Compound, System, Functional, Remark, Result
"F2 on the Si(100)-(2×1):F surface, one F on every dimer atom", "not dissociated, surface concentration 0.85E14 cm-2", RPBE-D3//r2SCAN+rVV10, "not checked against measurements; at best metastable, as a reacted form is lower in r2SCAN+rVV10", adsorption energy (negative if bound) -0.05 eV
BH2N(C(CH3)(NCH3))(CH3) on Ir(111), -, r2SCAN+rVV10//rev-vdW-DF2, "the same calculation in rev-vdW-DF2 missed its lab check; a bond is so stretched that an adsorbate may be little more than its pieces; some starts fell apart, so it may be short-lived", "adsorption energy (negative if bound) -3.53 eV; formation energy (against BH3(g), NH3(g), CH4(g) and H2(g)) 0.25 eV"
MoH2Cp2 adsorbed on Mo(110) precovered with 1.1 (Cp) per nm², 1.75 nm² surface supercell, rev-vdW-DF2, this method missed its lab check on clean surfaces; it may split as it lands, adsorption energy (negative if bound) -4.31 eV
hexafluoroacetylacetone (enol) adsorbed on α-cristobalite SiO2(101) with 4.9 single silanols per nm², "not dissociated, surface concentration 0.61E14 cm-2", HSE06-D3//r2SCAN+rVV10, the same calculation in r2SCAN+rVV10 missed its lab check, adsorption energy (negative if bound) -0.64 eV
"MeOH adsorbed on fluorinated bixbyite Y2O3(111), with 3.1 bridging F per nm²", "not dissociated, surface concentration 0.52E14 cm-2", HSE06-D3//r2SCAN+rVV10, not checked against measurements, adsorption energy (negative if bound) -1.24 eV
"adsorbed CO2 on NiAl(110) (mixed Al/Ni termination, CO precoverage 8.5 nm⁻²)", 0.94 nm² surface supercell, optB88-vdW//rev-vdW-DF2, the same calculation in rev-vdW-DF2 missed its lab check on clean surfaces, adsorption energy (negative if bound) -0.28 eV
CH3CH(CH3)NCHCHNC(CH2)CH3 adsorbed on Ni/Si-terminated NiSi(111), -, RPBE//rev-vdW-DF2, the same calculation in rev-vdW-DF2 missed its lab check, "adsorption energy (negative if bound) -2.12 eV; formation energy (against CH4(g), NH3(g) and H2(g)) 8.72 eV"
"SiMe3(NMe2) adsorbed on bare Si0.5Ge0.5(100), with buckled dimers (p(2×2))", "not dissociated, surface concentration 0.82E14 cm-2", r2SCAN+rVV10, this method missed its lab check; one random arrangement of the alloy, adsorption energy (negative if bound) -1.69 eV
CF2 adsorbed on the clean m-ZrO2(-111) surface, "not dissociated, surface concentration 0.75E14 cm-2", RPA+rSE@PBEsol//r2SCAN+rVV10, "not checked against measurements; partly dissociated, with a bond stretched by over 18%; at best metastable, as a reacted form is lower in r2SCAN+rVV10; a bond of the surface opens", adsorption energy (negative if bound) -1.69 eV
"Si(OMe)4 adsorbed on hydroxylated α-Al2O3(0001), with 15.3 bridging OH per nm²", "coverage 0.73 per nm², intact", RPBE-D3//r2SCAN+rVV10, not checked against measurements, adsorption energy (negative if bound) -0.83 eV
"atomic H adsorbed on GaAs(100)-(2×2), ending in As-S pairs", coverage of 0.78 nm⁻², RPBE-D3//r2SCAN+rVV10, not checked against measurements; a bond of the surface opens, adsorption energy (negative if bound) -1.85 eV; adsorption energy (against half a free H2 molecule) 0.44 eV
SiH2Cl2 on the clean rutile TiO2(110) surface, "not dissociated, surface concentration 0.87E14 cm-2", r2SCAN+rVV10, "not checked against measurements; depends on the slab's thickness; at best metastable, as a reacted form is lower in r2SCAN+rVV10", adsorption energy (negative if bound) -0.83 eV
"1,2,4-triazole adsorbed on amorphous Si2N2O with 1.7 NH2, 3.4 OH and 3.4 NH per nm²", "coverage 0.85 per nm², intact", r2SCAN+rVV10, "not checked against measurements; one small patch, and a learned potential made the glass; the surface is metastable, as it has a lower form", adsorption energy (negative if bound) -0.86 eV
"EtOH adsorbed on fluorinated monoclinic HfO2(-111), with 18.3 F per nm²", "not dissociated, surface concentration 0.76E14 cm-2", r2SCAN+rVV10, "not checked against measurements; the surface is metastable, as it has a lower form; a bond of the surface opens", adsorption energy (negative if bound) -1.45 eV
benzotriazole adsorbed on β-Si3N4(0001) with 6.0 NH2 and 6.0 NH per nm², "coverage 0.67 per nm², intact", rev-vdW-DF2//r2SCAN+rVV10, not checked against measurements, adsorption energy (negative if bound) -0.72 eV
"pyridine adsorbed on bare TiN(111), ending in Ti", "not dissociated, surface concentration 1.08E14 cm-2", r2SCAN+rVV10, this method missed its lab check; may include a change of the slab's magnetic state; the slab's magnetism is unchecked; the slab's magnetism is probably much exaggerated, adsorption energy (negative if bound) -4.86 eV
CH3OH(ads) on TaSi2(10-12) with Si termination, -, rev-vdW-DF2, this method missed its lab check, "adsorption energy (negative if bound) -0.59 eV; formation energy (against CH4(g), H2O(g) and H2(g)) 0.58 eV"
dicobalt hexacarbonyl tert-butylacetylene adsorbed on bare AlN(10-10), "not dissociated, surface concentration 0.59E14 cm-2", RPBE-D3//r2SCAN+rVV10, "not checked against measurements; at best metastable, as a reacted form is lower in r2SCAN+rVV10", adsorption energy (negative if bound) -4.63 eV
H2(ads) on IrSi(011) (b < a < c setting) with outermost Si layer, -, rev-vdW-DF2, this method missed its lab check, adsorption energy (negative if bound) -0.06 eV
"EtOH adsorbed on diamond(100)-(2×1), with one H on each dimer atom", "not dissociated, surface concentration 0.99E14 cm-2", ωB97M-V//r2SCAN+rVV10, not checked against measurements, adsorption energy (negative if bound) -0.32 eV
N2 adsorbed on Co/Si-terminated CoSi(100) precovered with 9.4 SiCl per nm², 1.17 nm² cell, optB88-vdW//rev-vdW-DF2, the same calculation in rev-vdW-DF2 missed its lab check on clean surfaces, adsorption energy (negative if bound) -0.15 eV
InMe3 adsorbed on bare In0.5Ga0.5As(110), "coverage 0.69 per nm², intact", ωB97M-V//r2SCAN+rVV10, "the same calculation in r2SCAN+rVV10 missed its lab check; partly dissociated, with a bond stretched by over 18%; the alloy is an ordered stand-in", adsorption energy (negative if bound) -1.48 eV
CO2/Ru(10-11) adsorption system, -, r2SCAN+rVV10//rev-vdW-DF2, the same calculation in rev-vdW-DF2 missed its lab check, "adsorption energy (negative if bound) -1.14 eV; formation energy (against H2O(g), CH4(g) and H2(g)) 1.19 eV"
atomic O adsorbed on bare Cu(111), coverage 1.14 per nm², RPA@PBEsol//r2SCAN+rVV10, -, adsorption energy (negative if bound) -4.09 eV